First-principles data

At the HSE06 level, Cs2PbW2MoO12 (C2) shows a calculated Eg^dir of 3.85 eV.

According to HSE06, rhombohedral Bi3ScS6 (No. 148) has a calculated Eg^dir of 2.36 eV.

At the HSE06 level, monoclinic Nd2Ti3O9 (No. 8) (remark: 4f levels left out) shows a calculated Eg^dir of 3.90 eV.

At the r²SCAN level, monoclinic ZnBeSi2N4 (No. 7) shows a calculated Eg^dir of 5.13 eV.

According to HSE06, Sr4MgTe5 (I4) has a calculated Eg^dir of 2.82 eV and a calculated electronic band gap Eg with SOC included of 2.29 eV.

At the HSE06 level, monoclinic Mg3Be4Te7 (No. 5) shows a calculated Eg^dir of 3.06 eV.

According to r2SCAN+rVV10, monoclinic Sc3GaO6 (No. 11) has a calculated Eg^dir of 4.19 eV.

According to r²SCAN, monoclinic SrLaIrH6Te (No. 10) has a calculated Eg^dir of 2.36 eV.

According to HSE06, Cs2HfS3 (Cmcm) has a calculated Eg^dir of 2.93 eV.

At the HSE06 level, rhombohedral Li2Hf3Te7 (No. 146) shows a calculated Eg^dir of 1.01 eV.

At the HSEsol level, tetragonal MgCdZn2Se4 (No. 121) shows a calculated Eg^dir of 2.32 eV, a calculated electronic band gap Eg with SOC included of 2.18 eV, a calculated density of 4.94 g cm⁻³ and a decomposition energy (negative if stable) of 21 meV per atom.

According to HSE06, rhombohedral Cs2RaO2 (No. 166) has a calculated Eg^dir of 2.77 eV.

At the HSE06 level, triclinic Ag10Si4O13 (No. 2) shows a calculated Eg^dir of 1.69 eV.

According to HSEsol, orthorhombic Ba2BiRhO5 (No. 63) has a calculated Eg^dir of 1.02 eV, a calculated electronic band gap Eg with SOC included of 0.98 eV, a calculated density of 8.10 g cm⁻³ and a decomposition energy (negative if stable) of 68 meV per atom.

At the HSE06 level, orthorhombic CsAcSiO4 (No. 62) shows a calculated Eg^dir of 6.33 eV.

At the HSE06 level, hexagonal LiLa3GeS7 (No. 173) shows a calculated Eg^dir of 3.02 eV and a calculated electronic band gap Eg with SOC included of 2.80 eV. Experiment gives LiLa3GeS7 (P63) a band gap of 3.02 eV (hexagonal).

According to HSE06, rhombohedral RbInO2 (No. 166) has a calculated Eg^dir of 3.82 eV, a calculated electronic band gap Eg with SOC included of 3.63 eV, a calculated density of 6.23 g cm⁻³ and a decomposition energy (negative if stable) of -27 meV per atom.

At the HSE06 level, rhombohedral W4TeS7 (No. 160) shows a calculated Eg^dir of 2.13 eV.

At the HSE06 level, rhombohedral SrC2O2N2 (No. 161) shows a calculated Eg^dir of 5.58 eV, a calculated electronic band gap Eg with SOC included of 5.56 eV, a calculated density of 3.26 g cm⁻³ and a decomposition energy (negative if stable) of -4 meV per atom.

At the HSE06 level, orthorhombic Na2AuB5O9 (No. 19) shows a calculated Eg^dir of 4.80 eV.

At the r2SCAN+rVV10 level, orthorhombic NaAgSnTe2 (No. 62) shows a calculated Eg^dir of 0.78 eV.

According to HSE06, orthorhombic La2AlP3 (No. 62) has a calculated Eg^dir of 0.21 eV.

At the HSE06 level, monoclinic Ac2GaN3 (No. 14) shows a calculated Eg^dir of 2.52 eV and a calculated electronic band gap Eg with SOC included of 2.41 eV.

According to HSE06, orthorhombic LiAl7O2N6 (No. 55) has a calculated Eg^dir of 5.46 eV.